Calculated properties

* 4H-silicon carbide, C interstitial, 4H structure, net charge 0, Cs-symmetric geometry: PBEsol at r2SCAN's lattice (remark: the ground state's spin is unsure) d(C–C) at the defect 1.357 Å